Computed values

Within PET-OMat-S (machine-learned potential), the (100) surface plane of Ta-Ni compound TaNi₅ (Cmmm) (5.4 Å thick) is found to have a surface energy of 2.49 J/m².
Within DFT (r2SCAN), the nickel molybdenum aluminum boride Ni₃MoAl₂B₄ (Cm) is found to have a density of 6.255 g/cm³, a mean distance to the nearest neighbour of 2.022 Å, a lattice constant a of 5.900 Å, a lattice constant b of 5.647 Å, a lattice constant c of 6.088 Å and a β of the conventional cell of 104.9 °.
Within DFT-PBEsol, CrMoCN (112̄0) (P3m1) (5.6 Å thick) is found to have a density of states within about 0.2 eV of the Fermi level of 0.653 states/eV per atom.
A neutral Ti vacancy (site 6 of 7) in Ti7VC2N6 (P1) (32-atom cell, from the pure elements) was studied in DFT (r2SCAN), where its formation energy equals 5.18 eV.
Within DFT (r2SCAN), Mg₄SnTe₂Se₃ (Cm) is found to have a mean electron effective mass of 0.91 electron masses.
the La-Au-Li-Cu compound La₈Au₆LiCu (Fmm2) was studied in WC, where its density of states within about 0.4 eV of the Fermi level equals 0.947 states/eV per atom.
Within DFT (r2SCAN), neutral V_Pb (site 1 of 2) in sodium aluminum lead oxide NaAlPb₂O₆ (R3) (40-site supercell) is found to have a theoretical widest gap near the Fermi level of 0.839 eV and a theoretical gap between filled and empty levels of 0.000 eV.
Within DFT (r2SCAN), a sheet of MnPt2Se6 is found to have an ionization potential of 5.70 eV.
InAlS2 (P-1) was studied in r2SCAN-L, where its mean electron effective mass equals 0.24 electron masses.
Within HSEsol, arsenic telluride (P1̄) is found to have a theoretical widest gap near the Fermi level of 0.448 eV and a theoretical gap between filled and empty levels of 0.448 eV. Experiment gives As2Te3 (C2/m) a band gap of 1.0 eV (298 K).
the Ta-Sn compound TaSn₂ (I4/mcm) was studied in r2SCAN+SOC, where its density of states within about 0.2 eV of the Fermi level equals 0.532 states/eV per atom.
Within DFT (LDA), neutral Cu_Rh (8-fold site) in Rh-Cu-Al compound Rh₃CuAl₂ (P4/mmm) (24-site supercell) is found to have a density of states within about 0.4 eV of the Fermi level of 0.449 states/eV per atom.